{"formula": "Ta5Nb2Co6 (10-11)", "sg": "R-3m", "case": "8.4-Å-thick slab", "xc": "HSE03", "theoretical band gap [eV]": 0.00}
{"formula": "Rb2OsO4 (101)", "sg": "I-42m", "case": "15.2-Å-thick slab", "xc": "HSE", "theoretical band gap [eV]": 2.37}